Computed values

Calculations on an O atom (bonded to 2 In, 1 Ga and 1 Zn; 2.89 Å from the defect) at an O vacancy holding one H (charge +1; as H on metal; the missing O was bonded to 3 In; nearest metals In at 2.0 Å, In at 2.1 Å, In at 2.3 Å, Zn at 3.1 Å and In at 3.1 Å) in InGaZnO<sub>4</sub> with an amorphous structure with LAK on r2SCAN geometries (remark: such values missed their lab check; a learned potential made the glass) yield a ¹⁷O quadrupolar coupling constant C_Q of 1.98 MHz.